DFT results

tetragonal TiGaAl(001) surface (space group I41/amd, No. 141), 12.0 Å film by SG4 -> WF 4.17 eV
monoclinic LiMgCl2Br(010) surface (space group P21/m, No. 11), 11.3 Å film by sX-LDA -> ionization energy 7.98 eV
monoclinic La4PdSeS2 (space group P2/m, No. 10) by mBEEF -> electronic DOS in a window of about ±0.4 eV centered on the Fermi energy 0.640 states/eV per atom
monoclinic CuAgAu2In2Al2Te8 (space group C2, No. 5) by r2SCAN (remark: doubtful: the gap is so narrow that the bands may be inverted) -> hole effective mass (harmonic mean over directions) 0.130 m₀
Sc5Ga2Si (space group Fmmm), neutral Sc vacancy (11-fold site), 32-atom cell by HSE06 -> electronic DOS in a window of about ±0.4 eV centered on the Fermi energy 0.579 states/eV per atom
HfPt2Si2 (space group I4/mmm) by r2SCAN -> lattice parameter a 4.002 Å, lattice parameter c 9.942 Å
Pd5Al3 (space group P63/mcm), neutral Pd vacancy (15-fold site), 32-atom cell by PBEsol -> electronic DOS in a window of about ±0.4 eV centered on the Fermi energy 0.334 states/eV per atom
tetragonal CrZn4(110) surface (space group I4/m, No. 87), 4.2 Å film by PBEsol -> electronic DOS in a window of about ±0.2 eV centered on the Fermi energy 0.403 states/eV per atom, spin polarisation in the vicinity of the Fermi level -8.72 %, max. atomic spin moment m_s 2.972 μ_B